Cd3ZnSn2O8 (Pm), neutral Zn-on-Sn antisite (site 2 of 2), 28-atom cell | PBEsol | total spin moment per cell: 2 Bohr magnetons | maximum local spin moment: 0.295 Bohr magnetons
CoC4N2H4Cl2, neutral N-on-C antisite in a sheet, 26-atom cell | HSE06 | total spin moment per cell: 5 Bohr magnetons | maximum local spin moment: 2.691 Bohr magnetons
NpAs2 (P4/nmm), neutral Np vacancy, 24-atom cell | PBEsol (remark: doubtful) | total spin moment per cell: 19.16 Bohr magnetons
rubidium magnesium chloride (#194), neutral Rb vacancy (site 2 of 2), 40-atom cell | r2SCAN+D3(BJ)-ATM (remark: doubtful: the moment doesn't fit the electron count, so bands are partly filled on this k-mesh) | total spin moment per cell: 0.872 Bohr magnetons | maximum local spin moment: 0.172 Bohr magnetons
tetragonal tungsten trioxide (#130), In substituting for W, 1 in 8 | PBEsol (remark: doubtful: the run may have ended in a false, metastable or unconverged electronic or spin state) | total spin moment per cell: 0.000 Bohr magnetons | maximum local spin moment: 0.000 Bohr magnetons
α-PbO2-type titanium dioxide, Ca substituting for Ti, 1 in 8 | PBEsol | total spin moment per cell: 2 Bohr magnetons | maximum local spin moment: 0.346 Bohr magnetons
t-hafnium oxide, Re substituting for Hf, 1 in 16 | LDA | total spin moment per cell: 1 Bohr magnetons | maximum local spin moment: 0.462 Bohr magnetons
MgCd2Te3 (#8), neutral Cd vacancy (site 1 of 4), 36-atom cell | PBEsol+D3(BJ) (remark: doubtful: the moment doesn't fit the electron count, so bands are partly filled on this k-mesh) | total spin moment per cell: 0.736 Bohr magnetons | maximum local spin moment: 0.197 Bohr magnetons
ordered TiPtGe0.4Si0.6 (#44), vanadium substituting for Ti (site 1 of 3), 1 in 10 | r2SCAN0 | total spin moment per cell: 1 Bohr magnetons | maximum local spin moment: 1.526 Bohr magnetons
AsS2 (#4), Fe substituting for S (site 4 of 8), 1 in 16 | PBEsol+SOC | total spin moment per cell: 2.002 Bohr magnetons | maximum local spin moment: 2.087 Bohr magnetons | maximum absolute local orbital moment: 0.071 Bohr magnetons
Mg2Ge3O8 (#186), neutral Mg vacancy (6-fold site), 26-atom cell | BLYP | total spin moment per cell: 2 Bohr magnetons | maximum local spin moment: 0.314 Bohr magnetons
Ti3Au2In (#123), neutral native In interstitial, 24-atom cell | PBEsol (remark: doubtful) | total spin moment per cell: 2.989 Bohr magnetons
Bi3InO6 (#148), Zn substituting for In (site 2 of 2), 1 in 4 | r2SCAN+rVV10 | total spin moment per cell: 0.981 Bohr magnetons | maximum local spin moment: 0.074 Bohr magnetons
Mg3BN3 (P63/mmc), Ta substituting for Mg (3-fold site), 1 in 24 | r2SCAN+rVV10 (remark: doubtful: the moment doesn't fit the electron count, so bands are partly filled on this k-mesh) | total spin moment per cell: 2 Bohr magnetons | maximum local spin moment: 0.686 Bohr magnetons
cubic pyrochlore calcium pyroniobate, Ag substituting for Ca, 1 in 8 | PBEsol | total spin moment per cell: 1 Bohr magnetons | maximum local spin moment: 0.371 Bohr magnetons
rocksalt magnesium selenide (#225), Mo substituting for Mg, 1 in 27 | r²SCAN (remark: doubtful: the moment doesn't fit the electron count, so bands are partly filled on this k-mesh) | total spin moment per cell: 3.494 Bohr magnetons | maximum local spin moment: 2.678 Bohr magnetons